PBEsol+U run on Na6CuAgO4 (space group R-3) finished: effective mass of electrons = 0.70 mₑ
r2SCAN run on trigonal Al3PAs2 (space group P3m1) finished: effective mass of electrons = 0.32 mₑ
PBE run on trigonal ordered Cd0.5Mg0.375Hg0.125S0.5Se0.5 (space group P3m1) finished: effective mass of electrons = 0.14 mₑ
PBE run on tetragonal PbCaTi2O6 (space group I-42m) (remark: doubtful) finished: effective mass of electrons = 0.86 mₑ
r2SCAN+D3(BJ) run on trigonal ordered SnTe0.25S0.75Se (space group P3m1) finished: effective mass of electrons = 0.39 mₑ
PBE run on tetragonal ordered HfSn0.5Si0.5O4 (space group I-4m2) finished: effective mass of electrons = 0.55 mₑ
mBJ run on cubic Sr2SnTiO6 (space group Fm-3m) finished: effective mass of electrons = 0.47 mₑ
LDA run on ScInAl2O6 (space group R3) finished: effective mass of electrons = 0.40 mₑ
LDA run on beta-GaS (space group P63/mmc), sheet, 2 layers finished: effective mass of electrons = 0.50 mₑ
r2SCAN run on triclinic CdIn2Se3S (space group P1) finished: effective mass of electrons = 0.16 mₑ
r2SCAN+D3(BJ)-ATM run on Li2VAlO4 (space group Pmmn) finished: effective mass of electrons = 4.90 mₑ
PBE run on monoclinic ordered MgGe0.5Sn0.5N2 (space group Pc) finished: effective mass of electrons = 0.19 mₑ
r2SCAN+D3(BJ) run on Tl3Al2GaSe5Te (space group Cm) finished: effective mass of electrons = 0.14 mₑ
LDA run on monoclinic ordered Sn0.375Ge0.625S0.5Se0.5 (space group Pm), sheet, 1 layer finished: effective mass of electrons = 0.29 mₑ
PBE run on monoclinic Ge2HfSi3N8 (space group Pm) finished: effective mass of electrons = 0.39 mₑ
mBJ run on monoclinic ordered Mg0.25Zn0.75O (space group Pm) finished: effective mass of electrons = 0.37 mₑ